yttrium tantalate (YTaO4) (No. 14) by r2SCAN meta-GGA => C44 108 GPa, C55 73.2 GPa, C66 0.1 GPa, C15 25.5 GPa, C25 27.6 GPa, C35 -0.8 GPa
Al2GaSb3 (No. 9) by r²SCAN+rVV10 => C11 107 GPa, C12 35.4 GPa, C13 29.0 GPa, C22 107 GPa, C23 29.1 GPa, C33 113 GPa
CaYO4 (No. 8) by r2SCAN meta-GGA => C11 181 GPa, C12 97.6 GPa, C13 51.4 GPa, C22 150 GPa, C23 43.8 GPa, C33 114 GPa
Ga3Pt2Ca2Ge (No. 8) by r2SCAN meta-GGA => C44 71.0 GPa, C55 44.1 GPa, C66 35.1 GPa, C15 0.6 GPa, C25 1.9 GPa, C35 2.2 GPa
GaPtHo (No. 62) by r2SCAN meta-GGA => C44 59.8 GPa, C55 16.4 GPa, C66 29.3 GPa
CoNi (Pnma) by r2SCAN meta-GGA => C44 116 GPa, C55 123 GPa, C66 64.9 GPa
FeCaB4 (No. 55) by r2SCAN meta-GGA => C44 180 GPa, C55 180 GPa, C66 204 GPa
Sn2In3CoSc3 (No. 189) by r2SCAN meta-GGA => C11 129 GPa, C12 56.3 GPa, C13 43.4 GPa, C33 128 GPa, C44 52.2 GPa
CaSnN2 (Pna21) by r2SCAN meta-GGA => C44 61.3 GPa, C55 39.5 GPa, C66 54.9 GPa
Sc2SbSe (No. 187) by r2SCAN meta-GGA => C11 117 GPa, C12 39.1 GPa, C13 56.0 GPa, C33 148 GPa, C44 62.3 GPa
Al2Au4Zr3 (No. 12) by r2SCAN meta-GGA => C44 57.2 GPa, C55 57.4 GPa, C66 70.2 GPa, C15 -28.9 GPa, C25 -4.5 GPa, C35 -26.2 GPa
Zr5Ge2Bi2 (No. 64) by r2SCAN meta-GGA => C44 42.2 GPa, C55 58.6 GPa, C66 8.5 GPa